[LAK on r²SCAN geometries] a-InGaZnO4 cooled at a rate of 3 × 10¹² K/s, O atom (bonded to 2 In, 1 Ga and 1 Zn; 3.63 Å from the defect) at an O vacancy (charge 0; the missing O was bonded to 1 In and 2 Ga; nearest metals Ga at 1.7 Å, In at 1.9 Å, Ga at 2.4 Å, In at 3.3 Å and Ga at 3.4 Å) (remark: such values missed their lab check; a learned potential made the glass): ¹⁷O C_Q = -2.89 MHz
[PBEsol on r²SCAN+rVV10 geometries] freestanding HfO2 membrane with (-111) faces and 5 cation layers, derived from the monoclinic P21/c polymorph, 4 H2O(ads) per side per cell, cell area 44 Å² (remark: not checked against measurements; some molecules are loosely bound and turn easily; sensitive to the arrangement of H): absolute value of the vacuum-level discontinuity across the film = 0.06 eV
[r2SCAN meta-GGA] the (112)[1-10] symmetric tilt grain boundary in θ-CuAl2 (remark: a lower structure may exist): r_void,max (void center to nearest nucleus) = 2.33 Å
[r²SCAN + Boltzmann transport] hcp Ru(11-20) with 7.5 nm⁻² of H, randomly deposited and then annealed, mean value from 2 model surfaces, 80 Å² per periodic surface cell (remark: this method missed its lab check): degree of diffuse electron scattering, 1 - p (0 when purely specular) = 0.739, resistivity increase due to surface scattering times film thickness, per surface, for thick films, averaged over the direction of current flow = 5.69 μΩ cm nm, Δρ·d per surface, thick-film limit, I ∥ [0001] = 3.04 μΩ cm nm, Δρ·d per surface, thick-film limit, I ∥ [1-100] = 8.34 μΩ cm nm
[TASK on r²SCAN geometries] bulk Si (Fd-3m) containing N_Si defects at a site fraction of 0.781% (3.9×10²⁰ cm⁻³), neutral dopants in a periodic supercell, lattice constants fixed at the undoped r2SCAN values, 3m site symmetry, without SOC (remark: not checked against measurements; another form is close in energy, and other methods may prefer it): doping-induced valence band edge shift (aligned at the host cores) = -0.013 eV, valence-band-edge spectral weight after doping = 94 %, N character of the VBM = 1.0 %, valence band edge spin splitting (minority minus majority) = -0.011 eV
[HSE06-D3(BJ)//r²SCAN+rVV10] Si(100)-(2×1), with one H on each dimer atom, reaction Si-H* + Ge2H6 → Si-GeH3* + GeH4, 1.18 nm² cell (remark: not checked against measurements): reaction energy (from the separated reactants to the separated products, with the product in its lowest form found) = -0.26 eV
[PBEsol on r²SCAN+rVV10 geometries] (001) superlattice composed of the perovskites SrTiO3 and SrZrO3, 1 and 1 cation planes in turn, stress-free, space group Pc, pseudocubic axes a ≤ b (remark: not checked against measurements): a-axis Born effective charge averaged over the Zr atoms = 6.01 e, site-averaged b-axis Born effective charge of zirconium = 6.01 e, ⟨Z*cc⟩ of Zr = 6.48 e, a-axis Born effective charge averaged over the O atoms = -2.84 e, site-averaged b-axis Born effective charge of oxygen = -2.84 e, ⟨Z*cc⟩ of O = -2.98 e
[r²SCAN + T-matrix and Boltzmann transport] zinc-blende GeSi (F-43m), Ru on Ge's site, ordered model, neutral (remark: this method missed its lab check; the real, disordered material conducts heat much less well): defect concentration for a 10% reduction in lattice thermal conductivity at 300 K = 1.7e+19 cm^-3, defect concentration for a 50% reduction in lattice thermal conductivity at 300 K = 2.5e+20 cm^-3
[transition-state theory on optB88-vdW//r²SCAN+rVV10] bare Pt(111), reaction HfCp2Me2 → Hf(C5H5)Me2* + C5H5* (HfCp2Me2 = bis(cyclopentadienyl)dimethylhafnium), 1.07 nm² cell, gas at 10 Pa (remark: r2SCAN+rVV10 missed its lab check on sticking probabilities; a higher saddle may lie on the way; a lower, reacted state exists; its electronic state is in doubt): log10 of the surface reaction rate constant relative to the adsorbed state, k in s⁻¹, T = 250 °C = 11.7
[r²SCAN on r²SCAN+rVV10 geometries] bare C54-TiSi2(001), N atom (bonded to 2 C, and to Si and Ti of the surface) of intact adsorbed pyridine, coverage 0.64 per nm² (remark: the thin slab distorts; the surface is metastable, as it has a lower form): Bader effective charge of nitrogen in the ground state = -1.50 e, Bader charge of N with the core hole (hole charge included) = -1.34 e, ΔN_Bader of the adsorbate (core-hole state minus ground state, overestimates charge transfer) = 0.66
[transition-state theory on optB88-vdW//r²SCAN+rVV10] methylated amorphous SiO2 with 2.8 × 10¹⁴ Si-CH3/cm² and 1.4 × 10¹⁴ OH/cm² (SiOCH model), reaction MeSO3H → O3SMe* + H* (by O-H scission, opening one of the surface's Si-O bonds; MeSO3H = methanesulfonic acid), A = 1.45 nm², P = 10 Pa (remark: r2SCAN+rVV10 missed its lab check on sticking probabilities; one patch of a glass that a learned potential made; the product can fall back, so it assumes a further step that takes 1 s; the slab may have a lower form; with estimated vibrations): log10(net TOF / s⁻¹) at 150 °C, without competing reactions = -18.7, log10(net TOF / s⁻¹) at 250 °C, without competing reactions = -17.9, log10(net TOF / s⁻¹) at 350 °C, without competing reactions = -17.3, log10(net TOF / s⁻¹) at 450 °C, without competing reactions = -16.9
[a collision-limit estimate on r²SCAN-D4//PBE0-D3(BJ)] gas-phase reaction RhCp(CO)(PH3) → RhCp(PH3) + CO (remark: not checked against measurements; a species has a lower, rearranged form): log10 of an upper bound on the high-pressure rate constant in s⁻¹ at 200 °C = -10.1, log10 of an upper bound on the high-pressure rate constant in s⁻¹ at 300 °C = -5.1, log10 of an upper bound on the high-pressure rate constant in s⁻¹ at 400 °C = -1.6
[LC-ωPBE-D3(BJ)/SMD//B3LYP-D4] aqueous SiH3-Cl + HF reaction (Si-Cl cleavage), 3 extra explicit H2O, [etchant] = 1 M, associative pathway (remark: this method missed its lab check; no saddle was found, so a constrained structure stands in for it): ΔG of TS2 vs. separated reactants (Si–Cl cleavage, 25 °C) = 43.2 kJ mol⁻¹
[HSE06 hybrid DFT] P21/c ZrO2 with 6.25% of the cations replaced by La, charge-balanced by O vacancies at 1.56% site concentration, stress-free, Zr30La2O63 SQS supercell, one configuration: εr^S (static, mean) = 20.3, minimum principal static dielectric constant (clamped, constant strain) = 17.3, intermediate principal static dielectric constant (strain-clamped) = 21.1, largest principal static εr at constant strain = 22.6
[rev-vdW-DF2] bare Cu2O(111), ordered monolayer of C6H6O (R-OH → RO* + H*, R = phenyl, H* on a surface anion), 3.23 molecules per nm², 1 per cell (remark: a non-stoichiometric surface may be more stable; includes a rearrangement of the surface): average number of bonds to the surface = 1 per molecule, d(O_mol–Cu_surf) = 1.83 Å
[BEEF-vdW on rescaled rev-vdW-DF2 geometries] Cu in place of one Co atom in the top plane of the ferromagnetic Co(0001) surface (remark: the same calculation in rev-vdW-DF2 missed its lab check on pure metals): incorporation energy of Cu in place of Co with respect to crystalline Cu and ferromagnetic crystalline Co = 0.09 eV, solute segregation energy (zero at the corresponding site 4.0 Å deep, negative where this site is more stable) = -0.38 eV
[RPBE//rev-vdW-DF2] the reaction CoH(PF3)2* → Co(PF3)2* + H* on Si-terminated CoSi2(111): Ea from the adsorbed reactant = 0.08 eV
[HSE06 + Boltzmann transport with a constant mean free path] Hf-Be compound HfBe2 (#191), relaxed using the r2SCAN functional (remark: the same calculation in r2SCAN missed its lab check; the lattice has imaginary phonons at 295 K in one or more functionals): weak-field ordinary Hall coefficient at 295 K with the magnetic field along the a axis = 0.814 ×10⁻¹⁰ m³/C, RH (ordinary, B → 0, B ∥ c, T = 295 K, negative if electron-like) = 3.39 ×10⁻¹⁰ m³/C, 295 K ordinary Hall coeff. (low field, avg. over directions, − for electrons, + for holes) = 1.67 ×10⁻¹⁰ m³/C
[r²SCAN with semicore states] In-Ga-Zn oxide (amorphous, 2:1:1 metal atomic ratio), Zn atom (bonded to 4 O at 1.89 to 2.04 Å) (the higher in coupling of 2 such), pristine, quenched model 7 (remark: such values missed their lab check; a learned potential made the glass; the sign means little, as η is near 1): ⁶⁷Zn NQCC (C_Q) = -15.9 MHz
[RPBE//rev-vdW-DF2] fragmentation of adsorbed SiBr3CH3 into SiBr3 and CH3 adspecies on Si-terminated t-MoSi2(112) (remark: not checked against measurements): reaction energy relative to isolated adsorbed species, without coadsorbate interactions = -1.06 eV
[DD-PBE0 on HSE06 geometries] zincite (zinc oxide), O vacancy defect (Vac_O), charge +1, spin 1/2, about C3v symmetry, nucleus: O with 4 Zn at 1.92 to 2.01 Å, 3.25 Å from the atom with the most spin, mean of 9 alike (remark: this charge is never the stable one): ¹⁷O isotropic hyperfine coupling constant = -14.4 MHz, uniaxial hyperfine constant b of the oxygen-17 nucleus (A∥ = a + 2b) = -3.71 MHz, ¹⁷O quadrupole coupling constant = -0.86 MHz, N↑ − N↓ in the atom's Voronoi cell = 0.024 electrons
[r2SCAN meta-GGA] amorphous Ga2O3, O atom (bonded to 3 Ga; 3.48 Å from the defect) at an O vacancy holding one H (charge +1; as H on metal; the missing O was bonded to 3 Ga; nearest metals Ga at 1.7 Å, Ga at 1.9 Å, Ga at 2.5 Å, Ga at 3.1 Å and Ga at 3.5 Å) (remark: not checked against measurements; a learned potential made the glass; without the cell's charged background, about 0.2 eV higher per unit of positive charge; with the core hole its sign may differ): initial-state O 1s core-level shift (CLS) from the mean O binding energy in the defect-free film = 0.03 eV, O 1s BE shift (initial state only, same atom, defective minus pristine) = 0.01 eV
[r²SCAN+rVV10] WCl5 on hydroxylated monoclinic ZrO2(-111) with 4.5 bridging OH per nm², adsorbed as the whole molecule, 0.75 per square nanometre (remark: a bond of the surface opens): net Bader charge of the adsorbate = -0.50 e, adsorption-induced vacuum level shift = 1.13 eV, absolute Hirshfeld spin moment of the adsorbate = 1.00 μ_B
[r²SCAN + defect scattering theory] Al8Mo3 (C2/m), cell with β = 101° (remark: not checked against measurements; this defect holds the excess only below a site fraction of about 2e-11 at 400 °C; only the initial slope, as a whole at.% may add far less; may not be converged with the cell's size): residual resistivity per at.% of excess Al (dilute limit, with Mo vacancy as the compensating defect, at the 2a Mo site) = 267 μΩ cm
[HSE06 (partly with r²SCAN force constants) + T-matrix and Boltzmann transport] B3 aluminum arsenide, substitutional Ta impurity at the Al site (Ta_Al), neutral defect with 2 unpaired electrons, concentration 1 × 10²⁰ cm⁻³ (remark: the same calculation in r2SCAN missed its lab check; leaves out scattering by the defect's spin or reorientation): reduction in lattice thermal conductivity at 300 K = 70 %, increase in thermal resistivity at 300 K = 23 m K/kW
[transition-state theory on RPBE with r²SCAN+rVV10's prefactor] single Ru adatom on Mo(110) with Ag in a quarter of its top layer (remark: not checked against measurements; the adatom is metastable, as it's lower once it enters or rearranges the surface; the added element's arrangement is assumed; the prefactor is assumed, and may be tenfold off): exchange rate per path with a surface atom at 25 °C = 5e-07 s⁻¹, exchange rate per path with a surface atom at 100 °C = 0.0031 s⁻¹, exchange rate per path with a surface atom at 250 °C = 63 s⁻¹, exchange rate per path with a surface atom at 400 °C = 16000 s⁻¹
[BEEF-vdW on rev-vdW-DF2 geometries] clean tungsten (110) surface, ordered monolayer of the amine C12H27N (R-NH2 → RNH2*, R = dodecyl), molecular coverage 3.54 nm⁻², 1 per periodic cell (remark: this kind of calculation missed its lab check; such changes were mostly too negative): overlayer-induced change in work function ΔW = -2.57 eV
[DFT (PBEsol)] β-Si3N4(0001) with 6.0 NH2/nm² and 6.0 NH/nm², band of the antisymmetric Mo-F stretch of F bonded to Mo (mixed with the wag of NH2 bonded to Si; motion of the slab's own bonds; 5 modes per cell) at the reacting site before the step N-MoF5* + N2H4 → N-MoF4(NHNH2)* + HF (earlier: MoF6 binds at N-H and loses F as HF; one surface proton had also moved), 1.5 nm² supercell (remark: not checked against measurements; less sure, as it couples to atoms that were held; rough, from few k-points): IR band intensity per simulation cell (sum over both field directions parallel to the surface) = 770 km/mol
[HSE06 hybrid DFT] scandium aluminum nitride (ScAl7N8) (#8), substitutional Mg impurity at the Al site (Mg_Al), chemically ordered alloy, 2a site, 4 N neighbors, mean bond length 1.91 Å (remark: not checked against measurements): ZPL position for electron capture by a center of charge 0 = 4.59 eV, Franck–Condon shift for electron capture at charge 0 = 0.72 eV, average phonon energy for electron capture in charge state 0 = 72 meV, S (Huang–Rhys, lower bound) for e⁻ capture at q = 0 = 9.9, classical energy barrier to non-radiative electron capture by the defect in charge state 0 = 5.21 eV, peak emission energy Eem for electron capture at charge 0 (if radiative) = 3.87 eV
[ωB97M-V//ωB97X-D3(BJ)] gas-phase dissociation SiMe3(OtBu)⁺ → SiMe3⁺ + OtBu (remark: not checked against measurements): fragmentation energy at 0 K = 2.18 eV
[RPBE on r²SCAN+rVV10 geometries] one Pb atom on free-standing graphene with a 555-777 divacancy (remark: not checked against measurements): penetration barrier through the sheet from the landing site = 8.74 eV
[DD-PBE0 on HSE06 geometries] 4H-SiC (P63mc), Al on Si's site next to a vacancy of C, 4H polytype, charge 0, spin 1/2, on the hexagonal site of C and the quasi-cubic site of Si, about Cs symmetry, nucleus: Si with 3 C at 1.87 to 1.88 Å, with the most spin: N↑ − N↓ in the atom's Voronoi cell = 0.374 electrons